Computed values

With DFT (PBE), we obtain for a (110)-cut slab of WGeSi (about 9 Å thick, with Pt for the outermost Ge) a ⟨dNN⟩ of 2.609 Å, a geometric thickness (center to center of the outermost atoms) of 7.458 Å and a first-neighbor distance from a substitutional site to the film's host atoms of 2.688 Å.
Calculations on the TiMoN2(11-20) surface (space group No. 187) (8.6 Å film) with DFT (PBE) yield a ⟨dNN⟩ of 2.077 Å, a vertical distance between the film's topmost and bottommost nuclei of 7.089 Å and a min. internuclear distance of 1.979 Å.
Calculations on the ordered W0.5Mo0.5Si2(010) surface (space group No. 65) (7.8 Å film) with DFT (PBEsol) yield a ⟨dNN⟩ of 2.525 Å, a vertical distance between the film's topmost and bottommost nuclei of 6.309 Å and a min. internuclear distance of 2.508 Å.
With DFT (PBE), we obtain for the PtAu5(100) surface (space group No. 12) (21.2 Å film) a ⟨dNN⟩ of 2.883 Å, a vertical distance between the film's topmost and bottommost nuclei of 18.90 Å and a min. internuclear distance of 2.869 Å.